Computed values

formula	symmetry	case	theory	remark	result
gaseous SiH3(NCO)	-	name: (isocyanato)silane	PBE0-D3(BJ)//ωB97X-D3(BJ)	not checked against measurements; the ion is at best metastable	adiabatic electron affinity (EA_a) -0.33 eV; vertical detachment energy (VDE) of the anion 1.42 eV
InAs	P63mc, No. 186	(0001) I2 intrinsic stacking fault	PBEsol on r2SCAN geometries	-	−eΔφ across the fault, going toward the cation face (φ = electrostatic potential) -0.015 eV
amorphous phase of In-Ga-Zn-O with 1:3:6 cation stoichiometry	-	Zn atom (bonded to 4 O; 2.85 Å from the defect) at interstitial H (charge +1; as a hydroxyl; nearest metals Zn at 2.4 Å, Ga at 2.5 Å, Zn at 2.6 Å, Zn at 2.8 Å and Zn at 2.9 Å)	LAK on r2SCAN geometries	such values missed their lab check; a learned potential made the glass	C_Q (e²qQ/h) of ⁶⁷Zn 30.4 MHz
gaseous ZnC10H23NO in the saturated vapor over solid Zn2(C8H18NO)2(Et)2 (C8H18NO has SMILES CC(CN(C)C)C(C)(C)[O-])	-	molecular crystal, space group P21/c, 2 formula units per primitive cell	rev-vdW-DF2	this method missed its lab check on differences between like compounds; melting and decomposition are ignored; this method overstates metal-organics' vapor pressures, on average over tenfold; this functional's sublimation energies depend on the pseudopotentials	mole fraction in the saturated vapor at a total pressure of 1 Torr 0.010
amorphous oxide of Ga and Zn in the atomic ratio 5:1	-	O atom (bonded to 2 Ga and 1 Zn at 1.77 to 1.88 Å), defect-free, quenched sample 2	r²SCAN	such values missed their lab check; a learned potential made the glass	¹⁷O C_Q 5.12 MHz; EFG asymmetry parameter η 0.55
clean Si(100)-p(2×2) with buckled dimers	-	O atom (bonded to C) of intact adsorbed CO, coverage 0.85 per nm²	r2SCAN ΔSCF on r2SCAN+rVV10 geometries	not checked against measurements	O 1s initial-state shift vs. C-bound O in CO(g) 0.99 eV
ring-opening step cyclo[C(CH2CH3)(O)CCCHCH]* -> CH3CH2C(C)(O)CHCHC* on the Rh(211) surface	-	-	rev-vdW-DF2	-	carbon–carbon distance in the transition structure (bond being broken) 1.83 angstrom; imaginary frequency of the transition state (magnitude, rigid slab) 128 1/cm; net Bader charge of the adsorbate at the transition state -1.04 e; ZPE correction to Ea,fwd -0.08 eV
low-density non-crystalline InGaZnO4 (mass density 5.24 g/cm³)	-	O atom (bonded to 4 Zn at 1.88 to 2.06 Å), defect-free, quenched sample 5	LAK on r2SCAN geometries	such values missed their lab check; a learned potential made the glass	¹⁷O C_Q 1.22 MHz
initially bare TiN(100), after adsorbing 2.8 Br per nm²	-	0.71 nm² cell	rev-vdW-DF2//r2SCAN+rVV10	-	Φ 5.45 eV; work function change relative to the unmodified surface 2.26 eV
encounter complex for gas-phase conversion of MoO2I2 and Al(CH3)2Cl into MoO2ClI and Al(CH3)2I by ligand exchange	-	singlet	PBE0-D3(BJ)//ωB97X-D3(BJ)	not checked against measurements	enthalpy at 298 K with respect to the infinitely separated reactants -80.3 kJ mol⁻¹
gas-phase dissociative ionization e⁻ + GeH2(vinyl) → GeH2 + C2H3⁺ + 2 e⁻	-	-	ωB97M-V//ωB97X-D3(BJ)	not checked against measurements	thermochemical threshold Eth(0 K) 10.94 eV
Σ53 (950)[001] symmetric tilt grain boundary in fcc Cu	-	-	LAK + Landauer transport	the same calculation in r2SCAN missed its lab check	area-specific resistance 0.142 fΩ m²; average electron reflection coefficient 14.1 %; ballistic Landauer conductance per unit area 0.9940 ×10¹⁵ S/m²
hydrogenated amorphous SiCN with 39 atomic percent hydrogen (simulated as Si36N22C28H54)	-	reaction Si-CH3 + H2 → Si-H + CH4 of one molecule with one Si-CH3 bond, at one 1.87 Å bond picked for a low transition state, with the attacked Si bonded to 2 N and 2 C, and the leaving C to 3 H and 1 Si at angles of 109°, 110° and 114° to the bond	PBE0-D3(BJ) on r2SCAN+rVV10 geometries	not checked against measurements; the glass is a bond-switching model	relative energy ΔE of the reactant complex (free gas + empty glass = 0) -0.12 eV
stepped Si(001)-2x1:H surface, SB steps, no rebonding at the edge	-	reaction H* + H* → H2(g) (recombinative desorption) at two neighbouring atoms of a step's edge (Ge-H and Ge-H), 4.73 nm² cell	HSE06-D3(BJ)//r2SCAN+rVV10	r2SCAN+rVV10 missed its lab check on barriers; a spin crossing wasn't calculated; a state with two lone dangling bonds may have a lower, spin-polarized form	reaction barrier 1.92 eV; barrier for the back reaction of the adsorbed products 0.06 eV
a shorted capacitor of tetragonal (P4mm) BaTiO3 (001) between Rh(001) electrodes	-	17 cation planes thick, ending in BaO, fcc Rh strained to fit the film, abrupt single-domain model, planes counted from the interface that the polarization points away from	r2SCAN+rVV10	not checked against measurements	mean QTAIM charge of the cations in cation plane 1 1.47 e; mean QTAIM charge of the cations in cation plane 2 2.26 e; mean QTAIM charge of the cations in cation plane 3 1.56 e; mean QTAIM charge of the cations in cation plane 4 2.28 e; mean QTAIM charge of the cations in cation plane 5 1.56 e; mean QTAIM charge of the cations in cation plane 6 2.28 e
AlN	-	hafnium substituting for aluminum (Hf_Al)	DD-RSH-CAM	a charge may not be stable; a lower state may be missing; a further charge may be stable; this method missed its lab check	minimum stable charge q_min -2 e
Ir	Fm-3m, No. 225	step running along the [011] direction on the (100) facet, unreconstructed, one layer high, from the vicinal (3 -1 1) surface with terraces 4.1 Å wide	RPBE on rescaled PBEsol geometries	the same calculation in r2SCAN+rVV10 missed its lab check	step energy per repeat unit along the edge 180 meV; ledge energy per unit length 65.6 meV/Å
hydroxylated α-Al2O3(1-102) (4.1 terminal OH/nm², 4.1 bridging OH/nm²)	-	-	HSE06 ΔSCF on r2SCAN+rVV10 geometries	-	O 1s core ionization energy at an interior site around 6 Å deep (from the vacuum level, calibrated to one experimental peak) 535.76 eV
an extra Mg atom in amorphous InGaZnO4	-	charge +2, mean over cells	r²SCAN	not checked against measurements; a learned potential made the glass	overall barrier to travel 10 Å from the most stable position 2.41 eV
amorphous oxide of In and Zn in the atomic ratio 1:2	-	O vacancy (charge +1)	r²SCAN	not checked against measurements; a learned potential made the glass; such forms are almost never the stable ones; most sites may ionize in a larger cell; some sites aren't minima in HSE06	average overall EPR linewidth (standard deviation) from In, Ga and H hyperfine interactions for 17 sites 180.8 mT; minimum standard deviation of the full EPR spectrum due to In, Ga and H hyperfine coupling among 17 sites 16.0 mT; greatest overall electron spin resonance rms line width due to In, Ga and H hyperfine structure among 17 sites 367.7 mT; 1σ dispersion across 17 sites of the root-mean-square width of the complete electron paramagnetic resonance spectrum from In, Ga and H hyperfine couplings 98.3 mT
Cu2O(100) with 5.6×10¹⁴ cm⁻² bridging OH (copper native oxide model)	-	reaction O-H* + RuO4 → O-RuO3(OH)*, 1.43 nm² cell, gas at 10 Pa	transition-state theory on HSE06-D3(BJ)//r2SCAN+rVV10	r2SCAN+rVV10 missed its lab check on sticking probabilities; a lower path may exist; a structure isn't fully relaxed; the path was followed in a higher electronic state	log10 of the backward rate constant (s⁻¹) at 250 °C 4.5
amorphous oxide of In and Zn in the atomic ratio 1:3	-	Zn atom (bonded to 4 O; 3.70 Å from the defect) at an O vacancy (charge 0; the missing O was bonded to 2 In and 1 Zn; nearest metals Zn at 1.6 Å, In at 1.9 Å, In at 2.3 Å, Zn at 2.7 Å and Zn at 3.1 Å)	LAK on r2SCAN geometries	such values missed their lab check; a learned potential made the glass; it may ionize in a larger cell; the sign means little, as η is near 1	C_Q (e²qQ/h) of ⁶⁷Zn 14.2 MHz
SiOCH, modeled as methylated amorphous SiO2 with 2.8 Si-CH3 and 1.4 OH per nm²	-	inhibitor layer of (dimethylamino)trimethylsilane (bound by SiMe3(NMe2) + H* → SiC3H9* + C2H7N), 1.45 nm² cell	HSE06-D3(BJ)//r2SCAN+rVV10	r2SCAN+rVV10 missed its lab check on layers' densities and losses; another form might fill its gaps; one patch of a glass that a learned potential made; the slab may have a lower form	incremental reaction energy per molecule from 0 to 0.7 molecules per nm² -1.10 eV; incremental reaction energy per molecule from 0.7 to 1.4 molecules per nm² 0.21 eV
Y-doped wurtzite AlN with Y on 50% of cation sites	-	stress-free, one quasi-random Al24Y24N48 cell, uniform polarization reversal through the layered hexagonal structure	LDA	the same calculation in r2SCAN+rVV10 missed its lab check; real films switch at far lower fields	Ec,int from the path's maximum slope, forward direction 12.6 MV/cm; intrinsic coercive field for backward switching, from the steepest slope of the energy path 12.9 MV/cm
Al_Hf defect in an MIM stack of orthorhombic Hf0.5Zr0.5O2 between TiN(111) electrodes with an excess of 5.6 O/nm²	-	3.1 Å from the electrode's outer plane at interface 1, in the orthorhombic Hf0.5Zr0.5O2, at a site bonded to 7 O, 6.3×10¹³ per cm²	r²SCAN	one site in one model; not checked against measurements	E^f with the electron chemical potential at the electrode Fermi level, referred to elemental fcc Al and hcp Hf 0.89 eV
reaction cyclo[CH2CH2CH2CH2CH2CH2]* → cyclo[CH2CH2CH2CH2CH2CH]* + H* on Si-terminated TiSi(210) (axes b < c < a)	-	-	harmonic transition-state theory on rev-vdW-DF2	this method missed its lab check on barriers	log10 of the forward rate constant in s⁻¹ at 200 °C 2.3; log10 of the forward rate constant in s⁻¹ at 300 °C 4.1; log10 of the forward rate constant in s⁻¹ at 400 °C 5.4; log10 of the reverse rate constant in s⁻¹ at 300 °C, per site at unit coverages 7.5; reactive sticking coefficient at 300 °C (log10) -6.6
a free-standing (-111) film of 5 cation layers cut from monoclinic (P21/c) ZrO2	-	at -1.5% biaxial strain, bare	PBEsol on r2SCAN+rVV10 geometries	not checked against measurements	surface energy σ (mean of both faces, relative to the equally strained crystal) 1.03 J/m2; E − E_bulk(monoclinic P21/c, unstrained) 289.6 meV per cation; energy of the equally strained parent crystal relative to the unstrained bulk monoclinic (P21/c) phase 13.6 meV per cation; magnitude of the vacuum-level offset between the two faces 0.00 eV
Ni9LaSi2	I41/amd, No. 141	r2SCAN structure	r2SCAN + spin-orbit coupling + Boltzmann transport with a constant mean free path	not checked against measurements	Δρ⊥/ρ0 (orbital, averaged over three axes, Bλ = 100 T·nm) 2.9 %; Δρ⊥/ρ0 (orbital, averaged over three axes, Bλ = 1000 T·nm) 63 %; orbital Δρ∥/ρ0 averaged over three axes at Bℓ = 100 T·nm 1.1 %; orbital Δρ∥/ρ0 averaged over three axes at Bℓ = 1000 T·nm 17 %
dissociative ionization of gaseous Mg(CF3)2 by electron impact to give Mg(CF3) + CF3⁺ + 2 e⁻	-	-	r2SCAN-D4//ωB97X-D3(BJ)	not checked against measurements	thermochemical threshold Eth(0 K) 11.57 eV
wurtzite GaN	P63mc	vacancy of Ga, charge -2, spin 1/2, about Cs symmetry	DD-PBE0 on HSE06 geometries	-	net spin magnetization summed over all Ga sites -0.01 electrons; net spin magnetization summed over all N sites 1.01 electrons
oxygen vacancy (V_O) close to the interface between amorphous HfO2 and amorphous InGaZn4O7	-	0.6 Å into the amorphous InGaZn4O7 from interface 1, at a site bonded to 1 Ga + 1 Hf + 1 Zn	HSE	one site in one model; one charge is only metastable; the glass itself may hold the carrier; a nearby site is lower; a lower state of another sort isn't counted; includes a wider rearrangement of the stack; not converged with the cell's size; a lower structure may be missing; this method missed its lab check; includes rebonding	unrelaxed trap level (+1 → +2, initial-state geometry) above the valence band top of amorphous InGaZn4O7 1.54 eV; E(q = +2, geometry of q = +1) − E(q = +2, relaxed geometry) 1.89 eV; mass-weighted structural difference between the equilibrium geometries in charge states +2 and +1 31.6 amu^½ Å
tetragonal (P42/nmc) ZrO2 with La on 12.5% of the cation sites and compensating vacancies on 3.12% of the O sites	-	clamped to the polar phase's (111) plane at 0% biaxial strain, in its own lowest orientation, one quasi-random Zr28La4O62 cell	GGA-PBEsol	not checked against measurements; the tetragonal cell is distorted, and is tetragonal only on average	pseudocubic short-axis length 5.150 angstrom; intermediate pseudo-cubic cell parameter 5.153 angstrom; largest pseudocubic lattice parameter 5.205 angstrom